Task: estimate the LDA result for alpha-quartz GeO2 (P3221) (remark: doubtful).
Answer: directionally averaged hole effective mass (harmonic mean) 4.934 m_0

Q: What does r²SCAN+D3(BJ) give for a sheet of F$_2$H$_4$N$_2$Sn (C2/m, #12) (1L)?
A: The ionization potential (IP) is 6.26 eV.

Task: estimate the GGA-PBE result for the (0001) surface plane of 4H-germanium (P6$_3$/mmc, #194) (d$_{slab}$ = 19.7 Å, hydrogen termination).
Answer: ionization potential (IP) 4.13 eV

Task: estimate the GGA-PBE result for Nb on the Mo site in MoO$_6$W (Amm2, #38) (1 of 4 replaced).
Answer: substitution energy -0.64 eV

Task: estimate the GGA-PBEsol result for the (001) surface plane of β-cobalt (slab thickness = 8.7 Å).
Answer: DOS within ~0.2 eV of E$_F$ 1.155 states/eV per atom, spin polarization around the Fermi energy -75.78 % and highest spin moment of any atom 1.897 μ_B

Q: What does GGA-PBE give for the (001) surface plane of palladium ditelluride (PdTe$_2$) (Pa-3, #205) (slab thickness = 10.2 Å)?
A: The E$_{surf}$ is 0.25 J/m2.

Task: estimate the GGA-PBE result for P substituting for S in GeSnSTe (R3m) (1 in 7).
Answer: unit cell dimension a 4.145 Å, c-axis lattice parameter 21.61 Å, doped-site bond distance d$_{avg}$, averaged over the 6 nearest neighbours 2.787 Å and ΔV$_{atom}$/V$_{atom}$ -2.657 %

Task: estimate the revPBE result for ScHf3 (P63/mmc).
Answer: DOS within ~0.4 eV of E$_F$ 0.898 states/eV per atom

Task: estimate the HSE result for a (001) film of titania (TiO$_2$) (~14 Å thick).
Answer: conduction band minimum below the vacuum level 3.48 eV

Q: What does revPBE give for MgCd4ZnO6 (Cm)?
A: The volume is 12.7 Å³/atom.

Task: estimate the revPBE+D3(BJ) result for a neutral Bi vacancy (site 2 of 4) in Bi4P2Te5Se (P3m1) (36-atom cell, from the pure elements) (remark: doubtful: it includes the strain energy of another functional's geometry).
Answer: formation energy E$_f$ 1.79 eV

Q: What does GGA-PBEsol give for a neutral O vacancy (6-fold site) in Ba2HgZnO4 (P4/mmm) (under +2% of biaxial strain in the (001) plane (on the ordered crystal's own axes), 32-atom cell)?
A: The net μ$_{spin}$ per cell is 0.000 μ_B and the highest spin moment of any atom is 0.000 μ_B.